Calculated properties

Crystal; Symmetry; System; Functional; Remark; Result
4H-Au; P63/mmc, No. 194; initially P63/mmc; rSCAN; doubtful; "⟨vF⟩ 14.11 10⁵ m/s; E − E_fcc 1.83 meV/atom"
CaAl2SiGeO8; P3, No. 143; -; LDA; doubtful: it includes the strain energy of another functional's geometry; mixing energy relative to CaAl2Si2O8 and CaAl2Ge2O8 in the P-3 structure 5.496 meV/atom
half-Heusler TiNiSi; -; -; LDA; -; "reciprocal of the direction-averaged inverse hole effective mass 1.175 mₑ; arithmetic mean of the Voigt and Reuss shear moduli 105.8 GPa; isotropic Young's modulus in the Voigt–Reuss–Hill (VRH) scheme 266.3 GPa; elastic constant C11 309.9 GPa; elastic constant C12 120.5 GPa"
W6AlGa2C3; Cm, No. 8; -; SevenNet-0 (machine-learned potential); -; "arithmetic mean of the Voigt and Reuss shear moduli 49.29 GPa; isotropic Young's modulus in the Voigt–Reuss–Hill (VRH) scheme 136.2 GPa; highest zone-center phonon frequency of the computed cell 632.0 1/cm; mixing energy relative to W2GaC and W2AlC in the R3m structure 0.129 meV/atom; VRH Poisson's ratio 0.382; longitudinal acoustic velocity (polycrystalline average) 4.366 km/s"
Hf3S2Se2Te2; P3m1, No. 156; (0001) in-plane biaxial strain of -1.5%; rVV10; -; "N(E) within ~0.2 eV of EF 0.248 states/eV per atom; energy difference ΔE with respect to the unstrained lattice 4.234 meV/atom; mean in-plane stress σ∥ (positive = tensile) -1.638 GPa"
Ba3MoO6; C2/m, No. 12; +1.5% biaxial strain parallel to (001), zero out-of-plane strain; GGA-PBEsol; -; εs 52.8
FrRb3Br4; Cmmm; -; r2SCAN+D3(BJ)+SOC; -; average volume per atom 43.1 Å³ per atom
Sn2Ge3Si3; R3m, No. 160; -; LDA; -; average volume per atom 23.5 Å³ per atom
HfZr4Se10; P-3m1, No. 164; -; HSE06; -; computed Eg (direct) 1.814 eV
InGaSSe; Pmn21, No. 31; -; r²SCAN; doubtful: it relaxed to a cell whose proportions differ from the given one's by over 8%; E_form -0.66 eV per atom
Ba4Mn4Sn3Ge; I4mm, No. 107; -; r²SCAN; not the ground state; bulk modulus K 33 GPa
Sr2Pd3In; R-3m; on the lattice of Ca2Pd3In; r²SCAN; without LO-TO splitting; highest Γ-point phonon frequency 239 1/cm
Ba2InO4; I4/mmm, No. 139; -; SevenNet-0 (machine-learned potential); -; "arithmetic mean of the Voigt and Reuss shear moduli 38.30 GPa; isotropic Young's modulus in the Voigt–Reuss–Hill (VRH) scheme 99.76 GPa; elastic constant C11 131.2 GPa; elastic constant C12 49.37 GPa; elastic constant C13 59.49 GPa; elastic constant C33 165.7 GPa"
GdOF; P4/nmm, No. 129; -; GGA-PBEsol; -; average volume per atom 12.0 Å³ per atom
TaNbN; P31m, No. 157; -; rSCAN; doubtful: it includes the strain energy of another functional's geometry; E_form -1.07 eV per atom
Sc2AsSe; P63/mmc, No. 194; cell parameters taken from Sc2AsTe; r²SCAN; -; N(E) within ~0.2 eV of EF 0.562 states/eV per atom